Simulation summary

a polar Pca2_1 Hf0.5Zr0.5O2(001) slab between the Ti faces of two TiN(111) electrodes shorted together (8 cation planes thick, ordered alloy, rock-salt TiN strained to fit the film, single domain, polarization counted from cubic fluorite, with Ge in place of all the outermost cations at its top interface, polarized away from the top interface, planes counted from the interface that the polarization points away from) was studied in r2SCAN+rVV10 (remark: not checked against measurements; an interface reacted; the film became distorted at an interface), where its electronic density of states D(E_F) in cation layer 7 equals 0.036 per eV per cation and its electronic density of states D(E_F) in cation layer 8 equals 0.30 per eV per cation.